Calculated properties

compound, symmetry, system, method, result
Bi1 Li1 Se2 (110), Fd-3m, -, r2SCAN+rVV10, γ_surf 0.49 J m-2
Al1 Mg2 Ni2 O8 Ru1, Cmm2, -, r2SCAN+U, largest atom-resolved magnetic moment 1.68 μ_B; saturation magnetisation μ_0M_s 0.00 T; ferromagnetic stabilization energy relative to the lowest competing magnetic order -40 meV per magnetic atom
F7 Ru1 Zn1, Imma, -, r2SCAN+rVV10, ΔH_f -2.17 eV/atom
Co3 Ga4, R-3m, -, r2SCAN, volume 12.8 Å³/atom
LiPd2Al, I4/mmm, (112) surface, r2SCAN, workfunction 4.16 eV
O9 Sr2 V5, P4/mmm, -, r2SCAN, calculated energy band gap 0.00 eV
Ag3 Sb3 Sc2, Imm2, -, r2SCAN+rVV10, volume 22.9 Å³/atom
Ti2Mn3Si, P63/mmc, -, r2SCAN, volume 13.5 Å³/atom
O5 Si1 Te1, I-4, -, r2SCAN+rVV10, total magnetic moment per atom 0.00 μB/atom
In2WO6, P42/mnm, -, r2SCAN, ΔH_f -2.04 eV/atom
FeMoF6, R-3, (2-1-16) surface, r2SCAN+U, γ_surf 0.73 J m-2
NiFe3O5F, P21, -, r2SCAN+U, shear modulus μ 78 GPa; Young's modulus E 206 GPa
Ga5 Hf6 N10, P3m1, -, r2SCAN, ρ 10.23 g cm⁻³; E_coh 6.06 eV/atom; density of states at the Fermi energy 0.164 per eV per atom
Ag2 Nb1 S4 Ti1, P6₃/mmc, -, r2SCAN+rVV10, ρ 5.81 g cm⁻³; energy relative to the most stable decomposition products 87 meV per atom; E_coh 4.75 eV/atom; density of states at the Fermi energy 0.28 per eV per atom
Ga3Al10O17, C2/m, -, r2SCAN, ΔH_f -2.90 eV/atom
C2 Cr1 Mg1 O6, P-1, -, r2SCAN+U+rVV10, largest atom-resolved magnetic moment 2.41 μ_B; saturation magnetisation μ_0M_s 0.00 T; ferromagnetic stabilization energy relative to the lowest competing magnetic order -1.2 meV per magnetic atom